DFT results

formula & space group & system & method & remark & result \\
\hline
ZrO₂ in the tetragonal P42/nmc phase with 6.25% scandium and 6.25% niobium substitution on the cation sublattice & - & fully relaxed, single Zr₂₈Sc₂Nb₂O₆₄ SQS & r2SCAN meta-GGA & the same calculation in r2SCAN+rVV10 missed its lab check & ΔE relative to the polar Pca2_1 phase 29.3 meV per formula unit \\
4H-SiC & P63mc & F on C's site, 4H polytype, charge +2, spin 1/2, on the quasi-cubic site of C, about Cs symmetry, nucleus: F with 2 Si at 1.87 to 1.90 Å, part of the defect, 2.5 Å from the atom with the most spin & HSE06 hybrid DFT & this charge is never the stable one; in a test radical the isotropic part was over 25% off the all-electron value & a_iso(¹⁹F) 1922 MHz; ¹⁹F dipolar hyperfine coupling T (A∥ = A_iso + 2T) 52.5 MHz \\
gas-phase dissociation Hf(SiMe3)(OMe)3⁻ → Hf(SiMe3)(OMe)2 + OCH3⁻ & - & - & ωB97M-V//ωB97X-D3(BJ) & not checked against measurements; the ion is at best metastable; a dipole-bound anion wouldn't show in this basis & dissociation energy at 0 K 3.63 eV \\
(001)-cut slab of θ-Al₂O₃ (C2/m) with 6 cationic layers and vacuum on both sides & - & indexed on a 11.8 × 2.9 × 5.6 Å cell, 2×1 cell, with 2 × (O replaced by 2 F) on each face per 34 Å² cell & r²SCAN+rVV10 & the same calculation in HSE06 missed its lab check; the k-mesh can miss a band edge & ionization energy from the bulk VBM averaged over both surfaces 10.15 eV \\
wurtzite Ga0.75Sc0.25N with In on 16.7% of the cation sites & - & stress-free, one quasi-random Ga28Sc12In8N48 cell & DFT (PBEsol) & not checked against measurements & longitudinal acoustic velocity along c (open circuit) 6.76 km/s \\
gas-phase dissociative electron attachment e⁻ + HfCp2Me2 → HfCp2Me + CH3⁻ & - & - & ωB97M-V//ωB97X-D3(BJ) & not checked against measurements & 0 K thermochemical threshold energy 2.90 eV \\
TaB & Cmcm & - & r2SCAN meta-GGA & not checked against measurements & Sharvin conductance per unit area through the (001) plane 0.560 ×10¹⁵ S/m²; Sharvin conductance per unit area through the (100) plane 0.446 ×10¹⁵ S/m²; Sharvin conductance per unit area through the (010) plane 0.553 ×10¹⁵ S/m²; Sharvin conductance per unit area through the (110) plane 0.463 ×10¹⁵ S/m²; Sharvin conductance per unit area through the (101) plane 0.489 ×10¹⁵ S/m²; Sharvin conductance per unit area through the (011) plane 0.562 ×10¹⁵ S/m² \\
gas-phase dissociative ionization e⁻ + MoCp2Me → MoCpMe + Cp⁺ + 2 e⁻ & - & - & PBE0-D3(BJ)//ωB97X-D3(BJ) & not checked against measurements & 0 K thermochemical threshold energy 12.30 eV \\